PtIr₃Cu₆ (P-6m2, no. 187), under 2 GPa pressure by LDA → V/N 12.4 A^3/atom